Within GGA-PBEsol, the (101) surface of Sc2Cu2Sn (P4/mbm, no. 127) (9.3 Å thin film) is found to have a vacuum work function of 3.33 eV.